Computed values

HSE run on Cu2Au3In (space group Cmmm) finished: calculated band gap = 0.00 eV
r²SCAN run on Ag5Al (space group Pmmn) finished: calculated band gap = 0.00 eV
HSE run on NiIrCu (space group Cmcm) finished: calculated band gap = 0.00 eV
HSE run on ZrWMoO8 (space group P3m1) finished: calculated band gap = 4.76 eV
HSE run on C4H10Hg2O6P2 (space group P2_1/c) finished: calculated band gap = 4.52 eV
HSE run on ZnNi2O4 (space group I4_1/a) finished: calculated band gap = 1.72 eV
r²SCAN run on Ba3InNb2O9 (space group P-3m1) finished: calculated band gap = 0.00 eV
HSE run on ordered HgTe0.2Se0.8 (space group P3m1) finished: calculated band gap = 0.00 eV
HSE run on TlAuCl2F2 (space group C2/c) finished: calculated band gap = 2.49 eV
HSE run on Tl2GeIBr3 (space group I4mm) finished: calculated band gap = 1.45 eV
HSE run on Sr2AuP2 (space group C2/m) finished: calculated band gap = 0.00 eV
r²SCAN run on NiIr2Ga3 (space group P-3m1) finished: calculated band gap = 0.00 eV
HSE run on CsLiZrS3 (space group Cmcm) finished: calculated band gap = 2.19 eV
HSE run on Ba8Ni3Si43 (space group R32) finished: calculated band gap = 0.00 eV
HSE run on RbTlF4 (space group Pbcm) finished: calculated band gap = 4.54 eV
HSE run on NaPu2F6 (space group I4/mmm) finished: calculated band gap = 0.00 eV
HSE run on CsMg3ZnAs3 (space group Pmm2) finished: calculated band gap = 1.69 eV
r²SCAN run on HfPtGa (space group P-62c) finished: calculated band gap = 0.00 eV
HSE run on YAgS2 (space group P-42_1m) finished: calculated band gap = 2.23 eV
HSE run on Eu2O2Cl (space group P-3m1) finished: calculated band gap = 0.00 eV
HSE run on CsGa(SeO4)2 (space group C2/m) finished: calculated band gap = 5.08 eV
HSE run on LaNd3O6 (space group R-3) (remark: 4f levels left out) finished: calculated band gap = 5.01 eV
HSE run on AgMgInF6 (space group P4_2nm) finished: calculated band gap = 3.61 eV
HSE run on Y3ONTe2 (space group Pnma) finished: calculated band gap = 1.79 eV